Simulation summary

## SiH₂ on clean Mo(110), adsorbed as the whole molecule, 0.89 per square nanometre
rev-vdW-DF2 results
remark: the same calculation in r2SCAN+rVV10 missed its lab check; at best metastable, as a reacted form is lower in r2SCAN+rVV10
adsorption energy (negative if bound): -4.35 eV

## SiH(NMe2)3 adsorbed on α-quartz SiO2(0001) with 9.7 geminal silanols per nm², adsorbed as the whole molecule, 0.70 per square nanometre
rev-vdW-DF2//r²SCAN+rVV10 results
remark: the same calculation in r2SCAN+rVV10 missed its lab check
adsorption energy (negative if bound): -0.68 eV

## NH₃ on fluorinated monoclinic HfO₂(001) with F_br at 7.6 nm⁻², adsorbed as the whole molecule, 0.95 per square nanometre
RPA+rSE@PBEsol//r²SCAN+rVV10 results
remark: not checked against measurements; one of several forms of this termination; the surface is metastable, as it has a lower form
adsorption energy (negative if bound): -1.57 eV

## Ti(OiPr)4 adsorbed on hydroxylated anatase TiO2(001), with 4.7 terminal OH per nm², adsorbed as the whole molecule, 0.39 per square nanometre
RPBE-D3//r²SCAN+rVV10 results
remark: not checked against measurements; the real surface's reconstruction is left out
adsorption energy (negative if bound): -1.28 eV

## BH₂N(C(CH₃)(NCH₃))(CH₃) on a (101̄5)-oriented Ru surface
rev-vdW-DF2 results
remark: this method missed its lab check
adsorption energy (negative if bound): -3.63 eV
formation energy (against BH3(g), NH3(g), CH4(g) and H2(g)): -0.54 eV

## HF on clean Rh(111), adsorbed as the whole molecule, 1.01 per square nanometre
rev-vdW-DF2 results
remark: the same calculation in r2SCAN+rVV10 missed its lab check
adsorption energy (negative if bound): -0.18 eV

## HfCp2Me2 adsorbed on amorphous Al2O3 with 7.2 OH per nm², adsorbed as the whole molecule, 0.90 per square nanometre
HSE06-D3//r²SCAN+rVV10 results
remark: not checked against measurements; one small patch, and a learned potential made the glass; the surface is metastable, as it has a lower form
adsorption energy (negative if bound): -1.17 eV

## WCl₅ adsorbed on TiN(111) whose next N layer is made up entirely of O, with one H per three O, attached to O, adsorbed as the whole molecule, 1.08 per square nanometre
vdW-DF2 results
remark: not checked against measurements; an idealized termination
adsorption energy (negative if bound): -1.11 eV

## Al(iPr-amd)(C2H5)2 adsorbed on Al-terminated θ-CuAl2(001), iPr-amd: N,N'-diisopropylacetamidinate
r²SCAN+rVV10//rev-vdW-DF2 results
remark: the same calculation in rev-vdW-DF2 missed its lab check
adsorption energy (negative if bound): -1.14 eV
formation energy (against Al(s), CH4(g), NH3(g) and H2(g)): 8.26 eV

## adsorbed WCl₅ on Si(111):H with every surface Si site bearing one H, adsorbed as the whole molecule, 0.87 per square nanometre
rev-vdW-DF2//r²SCAN+rVV10 results
remark: not checked against measurements
adsorption energy (negative if bound): -0.41 eV

## F(ads) on bare GaAs(110), atomic adsorption, surface concentration 0.74E14 cm-2
HSE06-D3//r²SCAN+rVV10 results
remark: the same calculation in r2SCAN+rVV10 missed its lab check
adsorption energy (negative if bound): -3.53 eV
adsorption energy (against half a free F2 molecule): -2.76 eV

## atomic H adsorbed on bare C54-TiSi2(001), coverage 0.64 per nm²
rev-vdW-DF2 results
remark: not checked against measurements; the thin slab distorts; the surface is metastable, as it has a lower form
adsorption energy (negative if bound): -2.65 eV
adsorption energy (against half a free H2 molecule): -0.22 eV

## CH₂CCH₂ on tetragonal WSi₂(112) with Si termination
rev-vdW-DF2 results
remark: this method missed its lab check
adsorption energy (negative if bound): -2.00 eV
formation energy (against CH4(g) and H2(g)): 2.70 eV

## SiH3F adsorbed on Si-terminated PtSi(011) (axes b < a < c)
optB88-vdW//rev-vdW-DF2 results
remark: the same calculation in rev-vdW-DF2 missed its lab check
adsorption energy (negative if bound): -0.31 eV
formation energy (against HF(g), SiH4(g) and H2(g)): -1.47 eV

## InMe3 adsorbed on β-Si3N4(0001) with 6.0 F and 6.0 NH per nm², adsorbed as the whole molecule, 0.67 per square nanometre
HSE06-D3//r²SCAN+rVV10 results
remark: not checked against measurements
adsorption energy (negative if bound): -0.64 eV

## B₂H₆ on an amorphous InGaZnO₄ film surface with [OH] = 6.9 nm⁻², adsorbed as the whole molecule, 0.86 per square nanometre
ωB97M-V//r²SCAN+rVV10 results
remark: not checked against measurements; one small patch, and a learned potential made the glass; the surface is metastable, as it has a lower form; at best metastable, as a reacted form is lower in r2SCAN+rVV10
adsorption energy (negative if bound): -0.43 eV